At the r2SCAN+rVV10 shifted to the HSE06 gap level, C16H24CaN6O10S4 (P-1) shows a static refractive index n(0) of 1.82, an ε∞ of 3.32, a 589 nm refractive index of 1.91, a Δn (long-wavelength limit) of 0.499, a Δn at 589 nm of 0.649 and an Abbe number (νd) of 11.
At the r2SCAN shifted to the HSE06 gap level, Tl6UO6 (R-3) shows a static refractive index n(0) of 2.47, an ε∞ of 6.12, a 589 nm refractive index of 2.65, a Δn (long-wavelength limit) of 0.053, a Δn at 589 nm of 0.078 and a direct absorption edge (α = 1 μm⁻¹) of 2.73 eV.
At the r2SCAN+U shifted to the HSE06 gap level, CoK2O4Rb (No. 121) shows a static refractive index n(0) of 1.91, an ε∞ of 3.64, a 589 nm refractive index of 2.14, a Δn (long-wavelength limit) of 0.241, a Δn at 589 nm of 0.395 and a direct absorption edge (α = 1 μm⁻¹) of 2.40 eV.
At the r2SCAN+rVV10 shifted to the HSE06 gap level, C24H36N10Ni (No. 2) shows a static refractive index n(0) of 1.74, an ε∞ of 3.02, a 589 nm refractive index of 1.78, a Δn (long-wavelength limit) of 0.150, a Δn at 589 nm of 0.167 and an Abbe number (νd) of 26.
At the r2SCAN shifted to the HSE06 gap level, As2CaK3O8 (No. 12) shows a static refractive index n(0) of 1.71, an ε∞ of 2.94, a 589 nm refractive index of 1.80, a Δn (long-wavelength limit) of 0.265, a Δn at 589 nm of 0.438 and a direct absorption edge (α = 1 μm⁻¹) of 2.89 eV.
At the r2SCAN+U+rVV10 shifted to the HSE06 gap level, Br8Na3NiTl3 (No. 166) shows a static refractive index n(0) of 1.92, an ε∞ of 3.68, a 589 nm refractive index of 1.98, a Δn (long-wavelength limit) of 0.098, a Δn at 589 nm of 0.112 and an Abbe number (νd) of 21.
According to r2SCAN+U shifted to the HSE06 gap, BaLa2NiO5 (No. 71) has a static refractive index n(0) of 2.06, an ε∞ of 4.25, a 589 nm refractive index of 2.11, a Δn (long-wavelength limit) of 0.050, a Δn at 589 nm of 0.055 and an Abbe number (νd) of 31.
At the r2SCAN+rVV10 shifted to the HSE06 gap level, Br6K3NaRb2 (No. 12) shows a static refractive index n(0) of 1.62, an ε∞ of 2.62, a 589 nm refractive index of 1.64, a Δn (long-wavelength limit) of 0.001, a Δn at 589 nm of 0.001 and an Abbe number (νd) of 38.
At the r2SCAN+rVV10 shifted to the HSE06 gap level, C8H8Br2N2OSTe (No. 2) shows a static refractive index n(0) of 2.07, an ε∞ of 4.30, a 589 nm refractive index of 2.39, a Δn (long-wavelength limit) of 0.593, a Δn at 589 nm of 1.049 and a direct absorption edge (α = 1 μm⁻¹) of 2.38 eV.
At the r2SCAN+rVV10 shifted to the HSE06 gap level, K4IBr3 (Pm-3m) shows a static refractive index n(0) of 1.64, an ε∞ of 2.69, a 589 nm refractive index of 1.67, an Abbe number (νd) of 34, a direct absorption edge (α = 1 μm⁻¹) of 5.42 eV and a calculated absorption onset relative to the band gap of 0.02 eV.
At the r2SCAN shifted to the HSE06 gap level, CsRb2PdF5 (P4/mbm) shows a static refractive index n(0) of 1.54, an ε∞ of 2.38, a 589 nm refractive index of 1.55, a Δn (long-wavelength limit) of 0.018, a Δn at 589 nm of 0.020 and an Abbe number (νd) of 61.
At the r2SCAN+rVV10 shifted to the HSE06 gap level, C14H11Br2N3O2 (No. 2) shows a static refractive index n(0) of 1.82, an ε∞ of 3.30, a 589 nm refractive index of 1.89, a Δn (long-wavelength limit) of 0.330, a Δn at 589 nm of 0.412 and an Abbe number (νd) of 14.
At the r2SCAN shifted to the HSE06 gap level, BaF6Pb2 (No. 12) shows a static refractive index n(0) of 1.61, an ε∞ of 2.59, a 589 nm refractive index of 1.63, a Δn (long-wavelength limit) of 0.023, a Δn at 589 nm of 0.024 and an Abbe number (νd) of 36.
According to r2SCAN+rVV10 shifted to the HSE06 gap, CsPSr (No. 129) has a static refractive index n(0) of 2.35, an ε∞ of 5.52, a 589 nm refractive index of 2.70, a Δn (long-wavelength limit) of 0.025, a Δn at 589 nm of 0.011 and a direct absorption edge (α = 1 μm⁻¹) of 2.17 eV.
According to r2SCAN+rVV10 shifted to the HSE06 gap, CsI6ScY (No. 5) has a static refractive index n(0) of 1.97, an ε∞ of 3.88, a 589 nm refractive index of 2.00, a Δn (long-wavelength limit) of 0.189, a Δn at 589 nm of 0.353 and a direct absorption edge (α = 1 μm⁻¹) of 1.93 eV.
At the r2SCAN+U shifted to the HSE06 gap level, CaFeO6Po (No. 163) shows a static refractive index n(0) of 2.26, an ε∞ of 5.09, a 589 nm refractive index of 2.61, a Δn (long-wavelength limit) of 0.405, a Δn at 589 nm of 0.709 and a direct absorption edge (α = 1 μm⁻¹) of 2.00 eV.
At the r2SCAN+rVV10 shifted to the HSE06 gap level, I2NaRb (No. 166) shows a static refractive index n(0) of 1.77, an ε∞ of 3.15, a 589 nm refractive index of 1.82, a Δn (long-wavelength limit) of 0.008, a Δn at 589 nm of 0.010 and an Abbe number (νd) of 26.
According to r2SCAN+rVV10 shifted to the HSE06 gap, Ge(NH3)2F4 (P21/c) has a static refractive index n(0) of 1.45, an ε∞ of 2.11, a 589 nm refractive index of 1.46, a Δn (long-wavelength limit) of 0.015, a Δn at 589 nm of 0.014 and an Abbe number (νd) of 95.
At the r2SCAN shifted to the HSE06 gap level, B2CuF8Rb (No. 148) shows a static refractive index n(0) of 1.38, an ε∞ of 1.92, a 589 nm refractive index of 1.39, a Δn (long-wavelength limit) of 0.002, a Δn at 589 nm of 0.002 and an Abbe number (νd) of 110.
According to r2SCAN shifted to the HSE06 gap, Bi2F2O9Rb2Se3 (No. 8) has a static refractive index n(0) of 1.90, an ε∞ of 3.62, a 589 nm refractive index of 1.95, a Δn (long-wavelength limit) of 0.086, a Δn at 589 nm of 0.094 and an Abbe number (νd) of 28.
At the r2SCAN+U shifted to the HSE06 gap level, InO8P2V (No. 12) shows a static refractive index n(0) of 1.76, an ε∞ of 3.09, a 589 nm refractive index of 1.78, a Δn (long-wavelength limit) of 0.107, a Δn at 589 nm of 0.120 and an Abbe number (νd) of 47.
At the r2SCAN+rVV10 shifted to the HSE06 gap level, Br2ClPbRb (No. 140) shows a static refractive index n(0) of 1.97, an ε∞ of 3.88, a 589 nm refractive index of 2.08, a Δn (long-wavelength limit) of 0.052, a Δn at 589 nm of 0.066 and an Abbe number (νd) of 9.9.
At the r2SCAN+rVV10 shifted to the HSE06 gap level, AgBaCl5Cs2 (No. 36) shows a static refractive index n(0) of 1.69, an ε∞ of 2.84, a 589 nm refractive index of 1.71, a Δn (long-wavelength limit) of 0.026, a Δn at 589 nm of 0.030 and an Abbe number (νd) of 42.
At the r2SCAN+rVV10 shifted to the HSE06 gap level, TlEuI3 (Cmcm) shows a static refractive index n(0) of 2.02, an ε∞ of 4.09, a 589 nm refractive index of 2.09, a Δn (long-wavelength limit) of 0.052, a Δn at 589 nm of 0.068 and an Abbe number (νd) of 18.